Simulation summary

crystal & case & method & remark & result \\
\hline
R-3 Ba2BiSbO6(11-20) on Pa-3 PtAs2(110) & - & r2SCAN+rVV10 with HSE06 band edges & - & VBO (Ba$_2$BiSbO$_6$ − PtAs$_2$) -0.92 eV \\
MgS$_{1-x}$Te$_x$ (x = 0.25)/InP interface on InP(110) & - & HSE06+SOC & this method failed a lab check: barrier for electrons & CBO (InP − MgS$_{0.75}$Te$_{0.25}$) -0.794 eV \\
W$_3$Ba/amorphous HfO$_2$ stack & - & r2SCAN & a learned potential made the glass & vacuum work function of the electrode cleaved from the insulator 2.406 eV; work of separation W$_{sep}$ without relaxation 1.996 J/m^2 \\
Zr_Ni substitutional defect at the interface between NiSi(101) and Si(111) & sheet concentration of 1.95×10¹⁴ atoms/cm² & r2SCAN & another sort of site lies lower; a lone dopant may differ; an idealized interface; this method failed its lab check & energy with respect to the main interfacial site when replacing Si in the silicon interior 3.19 eV; energy change on moving from the main interface site to an interstitial site in the bulk of silicon 3.15 eV; E$_{rel}$ (Ni site, NiSi atomic layer 2, main interface site = 0) 0.00 eV; substitutional impurity energy on the nickel site in the bulk region of NiSi, referenced to the principal interface site 2.29 eV; substitutional impurity energy on the silicon site in the bulk region of NiSi, referenced to the principal interface site 1.52 eV \\